Calculated properties

1. ZrGeSi2N4O2 [P1]: DFT (PBE) volume per atom 14.3 Å^3/atom
2. Fe5NiC2 (iron nickel carbide) [C2, No. 5]: DFT (PBE) (remark: doubtful: it includes the strain energy of another functional's geometry) formation energy 0.09 eV atom⁻¹
3. Pt3In7 [Im-3m], Hg substituting for In (4-fold site), 7.14% Hg: DFT (PBEsol) density of states within about 0.4 eV of the Fermi energy 0.306 states/eV per atom
4. Na4SeS5 [Cm, No. 8]: DFT (r2SCAN) ΔH_mix relative to Na2S3 (Cmc21) and Na2Se3 (Cmc21) 1.633 meV atom⁻¹
5. NbSb5O6 [I4/mmm]: DFT (PBEsol) density of states within about 0.4 eV of the Fermi energy 0.248 states/eV per atom, maximum phonon frequency at Γ (simulation cell) 454.9 cm^-1
6. AlSc4N5 (aluminum scandium nitride) [I4/m, No. 87], (100) surface, t_film = 10.4 Å: DFT (r2SCAN) ionization potential 3.82 eV
7. CdAsP [I212121]: PET-OMAD-S (machine-learned potential) maximum phonon frequency at Γ (simulation cell) 358.7 cm^-1, ΔH_mix relative to CdAs2 (I4122) and CdP2 (I4122) 21.92 meV atom⁻¹
8. SnSiGeN4 [Pm, No. 6]: DFT (r2SCAN) average distance from Ge to its 4 nearest neighbors 1.875 Å, average distance from Si to its 4 nearest neighbors 1.760 Å